{"compound": "SrPbSn2O6", "space_group": "P4/mmm, no. 123", "method": "r²SCAN", "cell volume per atom [Å³ per atom]": 13.5}
{"compound": "In3NPAs", "space_group": "P3m1, no. 156", "method": "PET-OMat-S (machine-learned potential)", "remark": "without LO-TO splitting", "highest phonon wavenumber at q = 0 (without LO–TO splitting) [cm^-1]": 470}
{"compound": "Re2Fe21C6", "space_group": "Fm-3m, no. 225", "method": "GGA-PBE", "max. atomic spin moment m_s [μB]": 2.670}
{"compound": "GaAlSb2", "space_group": "R3m, no. 160", "system": "+1% biaxial strain in the (0001) plane", "method": "SCAN", "remark": "doubtful: the gap is so narrow that the bands may be crossed or inverted", "calculated energy gap [eV]": 0.06}